Simulation summary

A neutral vacant O site in trigonal BaOsTeO₆ (P312, No. 149) (27-atom cell, from the pure elements) was studied in r2SCAN, where its formation energy equals 3.38 eV.
Within PBEsol, a neutral vacant Si site (site 4 of 5) in trigonal Sn₃Si₅ (P3m1, No. 156) (32-atom cell, Sn-rich) is found to have a formation energy of -0.39 eV.
Within HSE06, a neutral P interstitial in monoclinic RbGaP (C2/m, No. 12) (36-atom cell, from the pure elements) (remark: doubtful: it includes the strain energy of another functional's geometry) is found to have a formation energy of 1.61 eV.
A neutral Ga-on-Rh antisite defect (next to 4 Ga and 8 Rh) in tetragonal CrRh₆Ga (P4/mmm, No. 123) (32-atom cell, from the pure elements) was studied in r2SCAN, where its formation energy equals -0.68 eV.
Within HSE06, a neutral vacant Mn site (6-fold site) in cubic Mn₇CdO₁₂ (40-atom cell, from the pure elements) (remark: doubtful: it includes the strain energy of another functional's geometry) is found to have a formation energy of 4.57 eV.
A neutral vacant K site in monoclinic K₂Na₃AuO₄ (C2/m, No. 12) (30-atom cell, from the pure elements) was studied in vdW-DF2 (remark: doubtful: it includes the strain energy of another functional's geometry), where its formation energy equals 2.33 eV.
A neutral Al-on-Ga antisite defect (site 3 of 5) in orthorhombic Ga₇AlSb₈ (Pmm2, No. 25) (32-atom cell, from the pure elements) was studied in LDA (remark: doubtful: it includes the strain energy of another functional's geometry), where its formation energy equals -0.09 eV.
Within PBEsol, a neutral Au vacancy (5-fold site) in Sr2Au3AgGa4 (P-4m2) (30-atom cell, from the pure elements) is found to have a formation energy of 1.71 eV.
A neutral Zn-on-Co antisite defect in cubic ZnCo₂O₄ (Fd3̄m, No. 227) (28-atom cell, from the pure elements) was studied in PBEsol, where its formation energy equals 0.18 eV.
Within BEEF-vdW, a neutral Au vacancy (site 1 of 2) in Sr2Au3Bi (Fmmm) (36-atom cell, from the pure elements) (remark: doubtful: it includes the strain energy of another functional's geometry) is found to have a formation energy of 0.77 eV.
Within r2SCAN, a neutral vacant Mg site (site 2 of 2) in monoclinic MgCrO₄ (C2/m, No. 12) (24-atom cell, from the pure elements) is found to have a formation energy of 9.82 eV.
A neutral vacant Rh site in tetragonal LaScRhSi₂ (I4̄m2, No. 119) (25-atom cell, from the pure elements) was studied in SCAN+rVV10 (remark: doubtful: it includes the strain energy of another functional's geometry), where its formation energy equals 2.72 eV.
A neutral Rh-on-Pt antisite in ScRh2PtB (P4/mmm) (30-atom cell, from the pure elements) was studied in r²SCAN+SOC (remark: doubtful: it includes the strain energy of another functional's geometry), where its formation energy equals 0.11 eV.
Within PET-OMat-S (machine-learned potential), a neutral Mo-on-Pd antisite (site 2 of 2) in MoPd3 (I4/mmm) (36-atom cell, Mo-rich) is found to have a formation energy of 0.34 eV.
Within PBEsol, a neutral Y interstitial in Y4FeGa12 (Im-3m) (34-atom cell, from the pure elements) (remark: doubtful) is found to have a formation energy of 2.62 eV.
Within r²SCAN+SOC, a neutral vacant Sc site in trigonal Sc₃Pt₂Sn₃ (P31m, No. 157) (24-atom cell, from the pure elements) (remark: doubtful: it includes the strain energy of another functional's geometry) is found to have a formation energy of 2.60 eV.